Simulation summary

When a Nb atom occupying a Mo lattice site adjacent to a H interstitial in 2H-moly disulfide (2H phase, experimental lattice parameters, 0 charge state, Cs symmetry) is calculated with RPBE (remark: the structure may be metastable in r2SCAN), the H-S bond distance at the defect site is 1.367 angstrom.